Simulation summary

Crystal, System, Method, Remark, Bond dissociation energy at 0 K [eV]
removal of one chlorine atom from an isolated ZnFCl molecule to leave ZnF, -, ωB97M-V//ωB97X-D3(BJ), not checked against measurements, 4.39
gas-phase dissociation Rh(C5Me5)(C2H4) → Rh(C5Me5) + C2H4, -, ωB97M-V//ωB97X-D3(BJ), not checked against measurements, 1.91
gas-phase dissociation Hf(NMe2)3(OiPr) → Hf(NMe2)2(OiPr) + NMe2, -, PBE0-D3(BJ)//ωB97X-D3(BJ), not checked against measurements, 3.91
removal of one fluorine atom from an isolated CHF₂Br molecule to leave CHFBr, -, ωB97M-V//ωB97X-D3(BJ), not checked against measurements, 5.06
gas-phase dissociation SiH2(nPr) → SiH2 + nPr, -, PBE0-D3(BJ)//ωB97X-D3(BJ), not checked against measurements, 2.75
the gas-phase dissociation TiCp(NH2)3 → TiCp(NH2)2 + NH2, -, ωB97M-V//ωB97X-D3(BJ), not checked against measurements, 3.01
gas-phase dissociation AlH3(OMe2) → AlH2(OMe2) + H, -, ωB97M-V//ωB97X-D3(BJ), not checked against measurements, 3.83
removal of one chlorine atom from an isolated SnCl₃(OAc) molecule to leave SnCl₂(OAc), -, ωB97M-V//ωB97X-D3(BJ), not checked against measurements, 3.53
gas-phase dissociation ScCl2(OMe) → ScCl(OMe) + Cl, -, PBE0-D3(BJ)//ωB97X-D3(BJ), not checked against measurements, 5.19
gas-phase dissociation AuMe(C2H4) → Au(C2H4) + CH3, -, B2GP-PLYP-D3(BJ)//ωB97X-D3(BJ), not checked against measurements, 3.30
cleavage of the Co(CO)₂(NO)–PH₃ bond in gas-phase Co(CO)₂(NO)(PH₃), -, ωB97M-V//ωB97X-D3(BJ), not checked against measurements; spin-contaminated, 1.07
cleavage of the SiCl₂–H₂O bond in gas-phase SiCl₂(OH₂), -, PBE0-D3(BJ)//ωB97X-D3(BJ), not checked against measurements, 0.49
gas-phase dissociation Rh(Me-amd)(C2H4)2 → Rh(Me-amd)(C2H4) + C2H4, "Me-amd: N,N'-dimethylacetamidinato", ωB97M-V//ωB97X-D3(BJ), not checked against measurements, 1.48
removal of one hydrogen atom from an isolated H₂NO molecule to leave HNO, -, ωB97M-V//ωB97X-D3(BJ), not checked against measurements, 2.78
the gas-phase dissociation Mo(CO)3(NH3) → Mo(CO)3 + NH3, -, PBE0-D3(BJ)//ωB97X-D3(BJ), not checked against measurements, 1.29
the gas-phase dissociation AlMe(Me-amd) → AlMe + Me-amd, "Me-amd: N,N'-dimethylacetamidinato", B2GP-PLYP-D3(BJ)//ωB97X-D3(BJ), not checked against measurements, 3.51
removal of one oxygen atom from an isolated NbO₂ molecule to leave NbO, -, r2SCAN-D4//ωB97X-D3(BJ), not checked against measurements, 6.64
the gas-phase dissociation Pt(OAc)2 → Pt(OAc) + OAc, -, r2SCAN-D4//ωB97X-D3(BJ), not checked against measurements, 4.73
cleavage of the GeH₂–CF₃ bond in gas-phase GeH₂(CF₃), -, ωB97M-V//ωB97X-D3(BJ), not checked against measurements, 2.07
removal of one iodine atom from an isolated SnOI₂ molecule to leave SnOI, -, ωB97M-V//ωB97X-D3(BJ), not checked against measurements, 1.63
the gas-phase dissociation MoO(OMe)2 → MoO(OMe) + OCH3, -, r2SCAN-D4//ωB97X-D3(BJ), not checked against measurements; a ground state's spin is unsure, 3.61
removal of one fluorine atom from an isolated WF₄ molecule to leave WF₃, -, ωB97M-V//ωB97X-D3(BJ), not checked against measurements; a ground state's spin is unsure, 5.51
cleavage of the InF–NH₂ bond in gas-phase InF(NH₂), -, r2SCAN-D4//ωB97X-D3(BJ), not checked against measurements, 0.88
gas-phase dissociation B(CH2SiMe3)Cl2 → BCl2 + CH2SiMe3, -, PBE0-D3(BJ)//ωB97X-D3(BJ), not checked against measurements, 4.54